Within r2SCAN+rVV10, a single Cu adatom on Cu(111) with Ru in a quarter of its top layer (remark: not checked against measurements; the slab's magnetism may be an artefact; the added element's arrangement is assumed) is found to have a hopping diffusion barrier in the easiest direction of 0.083 eV.